1. cubic TiN (100) deposited on tetragonal Nd2O2Te (103): r2SCAN+rVV10 shortest nearest-neighbour distance across the interface 2.03 Å, dipole potential step across the interface -0.0497 eV
2. Fm-3m NbN(100) on Cmce LaOS(111): r2SCAN+rVV10 shortest nearest-neighbour distance across the interface 2.28 Å, dipole potential step across the interface 1.07 eV
3. Fm-3m Ag(111) on R-3m Bi2Te2Se(0001): r2SCAN+rVV10 shortest nearest-neighbour distance across the interface 2.79 Å, dipole potential step across the interface 0.250 eV
4. cubic Co2MnGe (110) deposited on rhombohedral CuCrO2 (01-12): r2SCAN+rVV10 shortest nearest-neighbour distance across the interface 1.97 Å, dipole potential step across the interface 0.326 eV